Calculated properties

We ran B3LYP-D4/C-PCM on the transition state in the aqueous cleavage of the Ge-H bond of Ge(GeH3)2(SiH3)-H (a cluster model of SiGe) by F⁻ (3 further explicit waters, etchant at 1 mol/L, direct path with no adduct; at this point: Ge-F forms, Ge-H breaks and H transfer) and found that its Ge–H distance to the leaving group is 2.137 Å, its imaginary frequency magnitude is 469 1/cm, its internuclear distance of the nascent Ge–F bond is 1.905 Å and its angle of the bond being formed to the leaving-group bond is 175 degrees.
When the intermediate in the aqueous oxidation of the Ge-H bond of GeH(GeH3)F-H (a cluster model of germanium) by peracetic acid (3 further explicit waters, etchant at 1 mol/L, multistep oxidation; at this point: adduct) is calculated with B3LYP-D4/C-PCM, the Ge–H distance to the leaving group is 1.530 Å, the d(Ge–O) of the new bond is 2.435 Å and the new bond–leaving group bond angle is 81 degrees.
When the intermediate in the aqueous cleavage of the Ge-H bond of Ge(GeH3)F2-H (a cluster model of germanium) by HF (3 further explicit waters, etchant at 1 mol/L, associative path; at this point: adduct) is calculated with B3LYP-D4/C-PCM, the Ge–H distance to the leaving group is 1.532 Å.
We ran B3LYP-D4/C-PCM on the first transition state in the aqueous oxidation of the Ge-H bond of Ge(SiH3)F2-H (a cluster model of SiGe) by H2O2 (3 further explicit waters, etchant at 1 mol/L, multistep oxidation; at this point: Ge-O forms and H transfer) and found that its Ge–H distance to the leaving group is 1.531 Å, its imaginary frequency magnitude is 236 1/cm, its internuclear distance of the nascent Ge–O bond is 2.119 Å and its angle of the bond being formed to the leaving-group bond is 88 degrees.
We ran B3LYP-D4/C-PCM on the transition state in the aqueous cleavage of the Ge-H bond of GeH(SiH3)(OH)-H (a cluster model of SiGe) by water (3 further explicit waters, in pure water, direct path with no adduct; at this point: Ge-O forms, Ge-H breaks and 3 H transfers) and found that its Ge–H distance to the leaving group is 1.807 Å, its imaginary frequency magnitude is 740 1/cm, its internuclear distance of the nascent Ge–O bond is 1.866 Å and its angle of the bond being formed to the leaving-group bond is 84 degrees.
When the second transition state in the aqueous oxidation of the Ge-H bond of GeF3-H by H2O2 (3 further explicit waters, etchant at 1 mol/L, multistep oxidation; at this point: H transfer) is calculated with B3LYP-D4/C-PCM, the Ge–H distance to the leaving group is 1.527 Å and the imaginary frequency magnitude is 411 1/cm.
When the second transition state in the aqueous cleavage of the Ge-H bond of GeH(GeH3)F-H (a cluster model of germanium) by HF (3 further explicit waters, etchant at 1 mol/L, associative path; at this point: Ge-H breaks and H transfer) is calculated with B3LYP-D4/C-PCM, the Ge–H distance to the leaving group is 1.848 Å and the imaginary frequency magnitude is 1023 1/cm.
We ran B3LYP-D4/C-PCM on the first intermediate in the aqueous cleavage of the Ge-H bond of Ge(SiH3)2(OH)-H (a cluster model of SiGe) by OH⁻ (3 further explicit waters, etchant at 1 mol/L, associative path; at this point: adduct) and found that its Ge–H distance to the leaving group is 1.539 Å.
We ran B3LYP-D4/C-PCM on the second transition state in the aqueous cleavage of the Ge-H bond of GeH(GeH3)2-H (a cluster model of germanium) by OH⁻ (no further explicit waters, etchant at 1 mol/L, direct path with no adduct; at this point: H transfer) and found that its Ge–H distance to the leaving group is 3.367 Å and its imaginary frequency magnitude is 1173 1/cm.
When gaseous GeH2(NMe3) is calculated with PBE0-D3(BJ), the Ge-H bond distance, center to ligand is 1.595 Å, the Ge-N bond distance, center to ligand is 2.159 Å, the intrinsic atomic orbital charge on the central Ge is -0.03 e and the atoms-in-molecules (AIM) charge of the central Ge atom is 0.74 e.
We ran B3LYP-D4/C-PCM on the intermediate in the aqueous cleavage of the Ge-H bond of Ge(GeH3)(OH)2-H (a cluster model of germanium) by HF2⁻ (3 further explicit waters, etchant at 1 mol/L, associative path; at this point: adduct) and found that its Ge–H distance to the leaving group is 1.539 Å, its d(Ge–F) of the new bond is 2.000 Å and its new bond–leaving group bond angle is 91 degrees.
We ran PBE0-D3(BJ) on gaseous GeH2(CO) and found that its Ge-H bond distance, center to ligand is 1.580 Å, its Ge-C bond distance, center to ligand is 2.006 Å, its intrinsic atomic orbital charge on the central Ge is 0.02 e and its atoms-in-molecules (AIM) charge of the central Ge atom is 0.82 e.
We ran B3LYP-D4/C-PCM on the intermediate in the aqueous cleavage of the Ge-H bond of GeH(SiH3)(OH)-H (a cluster model of SiGe) by HF2⁻ (3 further explicit waters, etchant at 1 mol/L, associative path; at this point: adduct) and found that its Ge–H distance to the leaving group is 1.534 Å, its d(Ge–F) of the new bond is 2.173 Å and its new bond–leaving group bond angle is 85 degrees.
When the second transition state in the aqueous cleavage of the Ge-H bond of Ge(GeH3)(OH)2-H (a cluster model of germanium) by HF2⁻ (3 further explicit waters, etchant at 1 mol/L, associative path; at this point: Ge-H breaks and H transfer) is calculated with B3LYP-D4/C-PCM, the Ge–H distance to the leaving group is 1.954 Å and the imaginary frequency magnitude is 462 1/cm.
We ran PBE0-D3(BJ) on gaseous GeH3(SiMe3) and found that its Ge-H bond distance, center to ligand is 1.534 Å, its Ge-Si bond distance, center to ligand is 2.378 Å, its intrinsic atomic orbital charge on the central Ge is 0.12 e and its atoms-in-molecules (AIM) charge of the central Ge atom is 0.66 e.
When gaseous GeH2Me⁻ (singlet, anion of: dihydrido(methyl)germanium) is calculated with ωB97X-D3(BJ), the distance from central Ge to ligand H is 1.614 Å, the Ge–C distance is 2.051 Å, the ∠C–Ge–H is 96 degrees and the H–Ge–H interatomic angle is 94 degrees.
When the second transition state in the aqueous oxidation of the Ge-H bond of GeH(SiH3)F-H (a cluster model of SiGe) by HO2⁻ (3 further explicit waters, etchant at 1 mol/L, multistep oxidation; at this point: H-O forms, Ge-H breaks, O-O breaks and H transfer) is calculated with B3LYP-D4/C-PCM, the Ge–H distance to the leaving group is 1.702 Å and the imaginary frequency magnitude is 826 1/cm.
We ran ωB97X-D3(BJ) on gaseous GeHEt3 (name: triethylgermane) and found that its distance from central Ge to ligand H is 1.550 Å, its distance from central Ge to ligand C is 1.958 Å, its C–Ge–C interatomic angle is 110 degrees and its ∠C–Ge–H is 109 degrees.
When gaseous GeH2Me2 (name: dimethylgermane) is calculated with ωB97X-D3(BJ), the distance from central Ge to ligand H is 1.541 Å, the distance from central Ge to ligand C is 1.954 Å, the C–Ge–C interatomic angle is 110 degrees, the ∠C–Ge–H is 110 degrees and the H–Ge–H interatomic angle is 108 degrees.
We ran B3LYP-D4/C-PCM on the second transition state in the aqueous cleavage of the Ge-H bond of GeH(SiH3)F-H (a cluster model of SiGe) by F⁻ (3 further explicit waters, etchant at 1 mol/L, associative path; at this point: Ge-F forms, Ge-H breaks and 2 H transfers) and found that its Ge–H distance to the leaving group is 1.920 Å and its imaginary frequency magnitude is 1123 1/cm.
When the transition state in the aqueous cleavage of the Ge-H bond of GeH(GeH3)2-H (a cluster model of germanium) by acid hydrolysis with H3O⁺ (3 further explicit waters, etchant at 1 mol/L, direct path with no adduct; at this point: Ge-O forms, Ge-H breaks and 2 H transfers) is calculated with B3LYP-D4/C-PCM, the Ge–H distance to the leaving group is 1.793 Å, the imaginary frequency magnitude is 719 1/cm, the internuclear distance of the nascent Ge–O bond is 2.391 Å and the angle of the bond being formed to the leaving-group bond is 173 degrees.
When the transition state in the aqueous oxidation of the Ge-H bond of GeH(GeH3)2-H (a cluster model of germanium) by H2O2 (3 further explicit waters, etchant at 1 mol/L, one-step oxidation; at this point: Ge-O forms, H-O forms, Ge-H breaks, O-O breaks and 4 H transfers) is calculated with B3LYP-D4/C-PCM, the Ge–H distance to the leaving group is 1.670 Å, the imaginary frequency magnitude is 868 1/cm, the internuclear distance of the nascent Ge–O bond is 2.954 Å and the angle of the bond being formed to the leaving-group bond is 9 degrees.
We ran ωB97X-D3(BJ) on the metathesis reaction GeH4 + AlCl3 → GeH3Cl + AlHCl2 in the gas phase and found that its distance between the Ge and H atoms of the reacting bond in the first reactant is 1.53 Å, its MBO of the reacting Ge–H bond in reactant 1 is 0.96, its Ge partial charge in the first reactant (Hirshfeld scheme) is 0.24 e, its length of the aluminum–chlorine bond that reacts in the second reactant is 2.07 Å, its Al-Cl Mayer BO (reacting bond, reactant 2) is 1.27 and its aluminum partial charge in reactant 2 (Hirshfeld scheme) is 0.54 e.
When the transition state in the aqueous cleavage of the Ge-H bond of GeH2(SiH3)-H (a cluster model of SiGe) by water (3 further explicit waters, in pure water, direct path with no adduct; at this point: Ge-O forms, Ge-H breaks and 4 H transfers) is calculated with B3LYP-D4/C-PCM, the Ge–H distance to the leaving group is 1.805 Å, the imaginary frequency magnitude is 330 1/cm, the internuclear distance of the nascent Ge–O bond is 2.079 Å and the angle of the bond being formed to the leaving-group bond is 172 degrees.
We ran B3LYP-D4/C-PCM on the second intermediate in the aqueous oxidation of the Ge-H bond of GeF3-H by HO2⁻ (3 further explicit waters, etchant at 1 mol/L, multistep oxidation; at this point: adduct) and found that its Ge–H distance to the leaving group is 1.524 Å, its d(Ge–O) of the new bond is 1.837 Å and its new bond–leaving group bond angle is 127 degrees.
We ran ωB97X-D3(BJ) on gaseous GeHBr (name: bromogermylene) and found that its Ge–H distance is 1.589 Å, its Ge–Br distance is 2.325 Å and its ∠Br–Ge–H is 94 degrees.
When the first transition state in the aqueous cleavage of the Ge-H bond of Ge(GeH3)(OH)2-H (a cluster model of germanium) by F⁻ (3 further explicit waters, etchant at 1 mol/L, associative path; at this point: Ge-F forms) is calculated with B3LYP-D4/C-PCM, the Ge–H distance to the leaving group is 1.537 Å, the imaginary frequency magnitude is 61 1/cm, the internuclear distance of the nascent Ge–F bond is 2.605 Å and the angle of the bond being formed to the leaving-group bond is 81 degrees.
When gaseous GeHFCl2 (name: dichlorofluorogermane) is calculated with ωB97X-D3(BJ), the Ge–H distance is 1.518 Å, the Ge–F distance is 1.722 Å, the distance from central Ge to ligand Cl is 2.113 Å, the Cl–Ge–Cl interatomic angle is 109 degrees, the ∠Cl–Ge–F is 107 degrees and the ∠Cl–Ge–H is 112 degrees.
When Ge(SiH3)3-H (solvent: water) (starting species, no attack yet on the dash-marked bond) is calculated with B3LYP-D4/C-PCM, the Ge–H distance to the leaving group is 1.547 Å.
We ran PBE0-D3(BJ) on gaseous Ge2H6 and found that its Ge-H bond distance, center to ligand is 1.528 Å, its Ge-Ge distance (centre to ligand) is 2.407 Å, its intrinsic atomic orbital charge on the central Ge is 0.21 e and its atoms-in-molecules (AIM) charge of the central Ge atom is 1.01 e.
When the second transition state in the aqueous cleavage of the Ge-H bond of Ge(SiH3)F2-H (a cluster model of SiGe) by HF2⁻ (3 further explicit waters, etchant at 1 mol/L, associative path; at this point: Ge-F forms and 2 H transfers) is calculated with B3LYP-D4/C-PCM, the Ge–H distance to the leaving group is 1.534 Å, the imaginary frequency magnitude is 414 1/cm, the internuclear distance of the nascent Ge–F bond is 2.130 Å and the angle of the bond being formed to the leaving-group bond is 84 degrees.
We ran ωB97X-D3(BJ) on gaseous GeH(OMe)3 (name: trimethoxygermane) and found that its distance from central Ge to ligand H is 1.525 Å, its shortest Ge–O bond length (central atom to ligand) is 1.756 Å, its longest center-to-ligand Ge–O distance is 1.767 Å, its smallest ∠(H–Ge–O) is 107 degrees, its ∠(H–Ge–O)_max is 115 degrees and its smallest angle subtended at germanium by two bonded oxygen atoms is 105 degrees.